At the MS2 level, Rh2P (Fm-3m) shows a calculated VBM–CBM gap of 0.00 eV. Experiment gives it a band gap of 0 eV (C1, a metal, no gap). According to SevenNet-l3i5+D3(BJ) (machine-learned potential), trigonal ZnAl2SnO6 (P-3m1, trigonal) (under biaxial strain of +2% in the (0001) plane) (remark: without LO-TO splitting) has an ω_max(Γ) of 861 cm⁻¹. At the GGA-PBE level, orthorhombic Pb2HfTiO6 (Pmm2, orthorhombic) shows a maximum first-shell Ti–neighbour separation r_max of 2.059 Å. At the GGA-PBE level, spinel Lu2CdSe4 (under biaxial strain of +0.5% in the (110) plane) shows a conduction-band effective mass of 0.13 m_0.